Calculated properties

r2SCAN predicts that the P interstitial in titanium aluminide (TiAl) [P4/mmm, No. 123] (most stable site, P next to 4 Ti and 2 Al) (remark: run without spin, though r2SCAN would give the crystal moments) has a ħω_min of the three P normal modes (frozen host) of 49 meV, a P LVM energy (middle of 3 modes, fixed host) of 59 meV and a ħω_max of the three P modes (fixed host) of 59 meV.